HSE06 predicts that an N atom (bonded to 1 H at 1.01 Å, 1 Al at 1.91 Å and 2 Ga at 1.97 Å; bonded to the added H; 6.1 Å into the Al0.25Ga0.75N from the interface at the N face (000-1) of Al0.25Ga0.75N) at interstitial H (charge +1; 5.1 Å into the Al0.25Ga0.75N from the interface at the N face (000-1) of Al0.25Ga0.75N) in a stack of Al₀.₂₅Ga₀.₇₅N with SiO₂ films on its polar faces (remark: one small model of the interface) has an intrinsic-atomic-orbital (IAO) charge of N (ground state) of -0.85 e.
HSE06 predicts that an N atom (bonded to 2 Si at 1.80 Å and 1 Ga at 1.96 Å; 0.0 Å from the defect's centre; 1.1 Å into the amorphous Si3N4 from the interface at the metal face (0001) of Al0.25Ga0.75N) at an N dangling bond (backed by two Si and one Ga) (charge 0; spin moment 1 μB; 1.1 Å into the amorphous Si3N4 from the interface at the metal face (0001) of Al0.25Ga0.75N) in a stack of Al₀.₂₅Ga₀.₇₅N with Si₃N₄ films on its polar faces (remark: one small model of the interface) has an intrinsic-atomic-orbital (IAO) charge of N (ground state) of -0.76 e.
HSE06 gives an N atom (bonded to 3 Si at 1.71 to 1.83 Å; 3.1 Å from the defect's centre; 0.4 Å into the Si from the interface) at an N vacancy with added 2 F (charge +1; 0.2 Å into the Si from the interface) in a stack of Si₃N₄/Si(001) (remark: one small model of the interface) an intrinsic-atomic-orbital (IAO) charge of N (ground state) of -1.05 e.
HSE06 predicts that an N atom (bonded to 2 Al at 1.87 to 1.89 Å and 2 Ga at 1.95 to 1.99 Å; 3.3 Å from the defect's centre; 4.1 Å into the Al0.25Ga0.75N from the interface at the Ga face (0001) of Al0.25Ga0.75N) at an N vacancy (charge -1; 4.0 Å into the Al0.25Ga0.75N from the interface at the Ga face (0001) of Al0.25Ga0.75N) in a stack of Al₂O₃/Al₀.₂₅Ga₀.₇₅N(0001) interface (remark: one small model of the interface; the glass has partly ordered) has an intrinsic-atomic-orbital (IAO) charge of N (ground state) of -0.96 e.